Computed values

When a neutral Sc monovacancy (site 5 of 6) in orthorhombic YSc6GaN8 in Pmm2 (vs. pure elements, 32 atoms/cell) is calculated with DFT (r2SCAN), the formation energy is 9.86 eV. When a neutral Au vacancy (next to 2 Au, 6 Ni and 4 Sn) in Ni3Au2CuSn2 in Pm (32-atom cell, from the pure elements) is calculated with optB88-vdW (remark: doubtful: it includes the strain energy of another functional's geometry), the formation energy is -0.45 eV. When a neutral Ge monovacancy (site 3 of 4) in tetragonal SnGe7 in P-4m2 (32-atom supercell, Ge-rich conditions) is calculated with r2SCAN+rVV10 (remark: doubtful: it includes the strain energy of another functional's geometry), the formation energy is 2.66 eV. When the neutral Ga self-interstitial in monoclinic Ca2ZnGa6 in C2/m (vs. pure elements, 36 atoms/cell) is calculated with PET-MAD-S 1.6 (machine-learned potential), the formation energy is 0.69 eV. We ran vdW-DF2 on a neutral Se monovacancy (site 3 of 7) in monoclinic In5Ga3TeSe7 in Pm (vs. pure elements, 32 atoms/cell) (remark: doubtful: it includes the strain energy of another functional's geometry) and found that its formation energy is 1.31 eV. We ran r2SCAN+rVV10 on a neutral Co antisite on the Sc site in hexagonal Sc3Co2In4 in P-6 (vs. pure elements, 27 atoms/cell) (remark: doubtful: it includes the strain energy of another functional's geometry) and found that its formation energy is 2.50 eV. We ran hybrid DFT (HSE06) on a neutral S monovacancy (site 2 of 2) in rhombohedral Sc8CS4 in R-3m (vs. pure elements, 26 atoms/cell) (remark: doubtful: it includes the strain energy of another functional's geometry) and found that its formation energy is 4.77 eV. We ran N12 on a neutral Ga monovacancy (site 3 of 5) in monoclinic InGa5AlSb7 in Cm (vs. pure elements, 28 atoms/cell) (remark: doubtful: it includes the strain energy of another functional's geometry) and found that its formation energy is 2.12 eV. When a neutral Co antisite on the Ni site in rhombohedral IrCoNi2Al4 in R-3m (vs. pure elements, 32 atoms/cell) is calculated with DFT (r2SCAN), the formation energy is -0.05 eV. We ran MACE-MPA-0 (machine-learned potential) on a neutral Ni antisite on the Pd site (next to 2 Co, 4 Fe, 4 Ni and 2 Pd) in monoclinic Fe3CoPd2Ni6 in Pm (vs. pure elements, 24 atoms/cell) and found that its formation energy is -0.10 eV. When a neutral Sn antisite on the Hf site (site 2 of 2) in monoclinic Hf2ZrSnSe8 in P2/m (vs. pure elements, 24 atoms/cell) is calculated with HSE06+D3(BJ) (remark: doubtful: it includes the strain energy of another functional's geometry), the formation energy is 3.71 eV. We ran PBEsol+D3 on a neutral F monovacancy in tetragonal Ba3CaF8 in I4/mmm (vs. pure elements, 24 atoms/cell) (remark: doubtful) and found that its formation energy is 7.05 eV. We ran PET-OMat-S (machine-learned potential) on a neutral Cu antisite on the In site (12-fold site) in tetragonal YCuIn5 in P4/mmm (vs. pure elements, 28 atoms/cell) and found that its formation energy is 0.47 eV. When the neutral In self-interstitial in monoclinic In4Al4As3Sb5 in Cm (vs. pure elements, 32 atoms/cell) is calculated with r2SCAN+rVV10 (remark: doubtful: it includes the strain energy of another functional's geometry), the formation energy is 2.86 eV. When a neutral Ti antisite on the Ta site (site 1 of 2) in tetragonal Ti3Ta2Ru4Co in P4mm (vs. pure elements, 40 atoms/cell) is calculated with hybrid DFT (HSE06) (remark: doubtful: it includes the strain energy of another functional's geometry), the formation energy is -1.26 eV. We ran r2SCAN+rVV10 on a neutral At antisite on the Cl site in tetragonal Cs2PbCl2At2 in I4/mmm (vs. pure elements, 35 atoms/cell) (remark: doubtful: it includes the strain energy of another functional's geometry) and found that its formation energy is 1.39 eV. We ran DFT (r2SCAN) on a neutral Rh-on-Nb antisite in Nb8RhCo2Sb4 in I-42m (30-atom cell, from the pure elements) and found that its formation energy is 0.18 eV. We ran DFT (PBEsol) on the neutral Pd self-interstitial in tetragonal CaSc2Pd2 in P4/mbm (vs. pure elements, 30 atoms/cell) and found that its formation energy is -0.60 eV. When a neutral La antisite on the Ba site in rhombohedral Ba2LaTaO6 in R-3 (vs. pure elements, 30 atoms/cell) is calculated with DFT (r2SCAN), the formation energy is 0.86 eV. When a neutral Rh monovacancy (site 1 of 3) in orthorhombic Mo3Rh5 in Amm2 (32-atom supercell, Mo-rich conditions) is calculated with r2SCAN+rVV10, the formation energy is 2.50 eV. When a neutral Ni-on-Mg antisite in MgNi4As2 in P42/mnm (28-atom cell, from the pure elements) is calculated with DFT (r2SCAN), the formation energy is 1.02 eV. We ran rVV10 on a neutral Sb monovacancy (next to 2 S and 4 Te) in triclinic Sb6S2Te7 in P-1 (vs. pure elements, 30 atoms/cell) (remark: doubtful) and found that its formation energy is 1.17 eV. We ran hybrid DFT (HSE06) on a neutral Ba vacancy in Ba2CaBiO6 in R-3 (30-atom cell, from the pure elements) (remark: doubtful: it includes the strain energy of another functional's geometry) and found that its formation energy is 11.19 eV. When a neutral Zr monovacancy in tetragonal ZrPt5As in P4/mmm (vs. pure elements, 28 atoms/cell) is calculated with rVV10 (remark: doubtful: it includes the strain energy of another functional's geometry), the formation energy is 2.83 eV. We ran DFT-LDA on a neutral Ag interstitial in Ag7Sn in Fm-3m (32-atom cell, Sn-rich) (remark: doubtful: it includes the strain energy of another functional's geometry) and found that its formation energy is 2.21 eV. We ran OFR2 on a neutral Ta monovacancy in tetragonal CaTaPd6 in P4/mmm (vs. pure elements, 32 atoms/cell) (remark: doubtful: it includes the strain energy of another functional's geometry) and found that its formation energy is 3.90 eV. When a neutral Co-on-B antisite in Sc2Co6B in Fm-3m (36-atom cell, from the pure elements) is calculated with hybrid DFT (HSE06) (remark: doubtful: it includes the strain energy of another functional's geometry), the formation energy is -8.21 eV. When a neutral P antisite on the Ag site in hexagonal Ca2AgZn2P3 in P6_3/mmc (vs. pure elements, 48 atoms/cell) is calculated with PET-OMat-S (machine-learned potential), the formation energy is 1.01 eV. We ran PET-OMAD-S+D3(BJ) (machine-learned potential) on a neutral S vacancy (site 2 of 3) in Sn5S6Se4 in P-3m1 (45-atom cell, from the pure elements) and found that its formation energy is 1.89 eV. When a neutral W-on-Mo antisite (site 1 of 2) in WMo3Se6Te2 in P-6m2 (36-atom cell, from the pure elements) is calculated with r2SCAN+rVV10, the formation energy is 0.41 eV. We ran r2SCAN+D3(BJ) on a neutral S antisite on the Mo site in hexagonal WMo2SnS8 in P-6m2 (vs. pure elements, 48 atoms/cell) and found that its formation energy is 6.47 eV. We ran PET-OMat-S+D3(BJ) (machine-learned potential) on a neutral Ta antisite on the Sc site in monoclinic scandium tantalate in P2/m (vs. pure elements, 24 atoms/cell) and found that its formation energy is 3.77 eV.